Simulation summary

At the GGA-PBE level, alpha-Ga2O3(0001) surface (No. 167) (9.0 Å thick film) (remark: doubtful: it includes the strain energy of another functional's geometry) shows a surface formation energy of 1.09 J/m².
According to GGA-PBEsol, ZrWSi(010) surface (No. 46) (6.2 Å thick film) has a WF of 3.48 eV.
At the HSE06 hybrid DFT level, ZrTiO4(100) surface (No. 12) (10.1 Å thick film) shows a valence band maximum below the vacuum level of 6.95 eV.
According to HSE06@PBE, baddeleyite-type TaNO(001) surface (7.6 Å thick film) has a valence band maximum below the vacuum level of 7.63 eV.
At the GGA-PBE level, a neutral vacant K site (Va_K) in K2GeAs2 (No. 72) (vs. pure elements, 30 atoms/cell) shows a formation energy of 1.78 eV.
At the GGA-PBEsol level, Cs3BrI2(100) surface (No. 65) (12.6 Å thick film) shows a calculated minimum vertical band gap of 3.378 eV.
At the GGA-PBEsol level, Heusler TiCo2Sn(110) surface (6.4 Å thick film) shows a total magnetic moment per atom of 0.03 μB per atom.
At the revPBE level, the (10-10) surface of TiMoN2 (P-3m1) (9.8 Å film) (remark: doubtful: it includes the strain energy of another functional's geometry) shows a surface formation energy of 1.73 J/m².
At the PET-MAD-S 1.6 (machine-learned potential) level, TiW4 (Fmmm) shows a lowest optical-branch frequency at the BZ center (negative for an imaginary mode) of 62.79 cm⁻¹.
According to DFT-LDA, As2S3 (No. 14) (remark: doubtful: it includes the strain energy of another functional's geometry) has a ΔH_f of -0.21 eV per atom. In the lab, it shows a formation enthalpy of -22.156 kcal/mol (orpiment, 298 K).
At the r2SCAN meta-GGA level, NaBiTe2(11-20) surface (No. 160) (5.2 Å thick film) shows an E_vac − E_CBM of 4.25 eV.
At the rSCAN level, KNaH2(110) surface (No. 123) (7.7 Å thick film) shows a valence band maximum below the vacuum level of 3.94 eV.
According to HSE06 hybrid DFT, the (11-20) surface of Al2O3 (R3m) (6.0 Å film) has a valence band maximum below the vacuum level of 7.73 eV.
According to HSE06@PBE, WZ GaAs(10-10) surface (13.7 Å thick film) has a valence band maximum below the vacuum level of 5.21 eV. In experiments on GaAs (F-43m), the ionisation energy is 5.4 eV (clean surface prepared in UHV, approximate).
According to GGA-PBE, a neutral O self-interstitial (O_i) in orthorhombic La2Ti2O7 (No. 36) (supercell of 44 atoms) has a calculated widest gap in the density of states around E_F of 2.861 eV and a calculated energy gap between occupied and unoccupied states of 2.861 eV. Experiment gives undoped La2Ti2O7 (P21) an optical gap of 4.0 eV.
According to HSE06 hybrid DFT, a neutral Al vacancy (site 1 of 5) in GaAl5P6 (Cm) (36-atom cell) has a calculated widest gap in the density of states around E_F of 1.614 eV, a calculated energy gap between occupied and unoccupied states of 0.836 eV, a total spin magnetic moment of the cell of 3 μB and a maximum site-projected spin moment of 0.287 μB.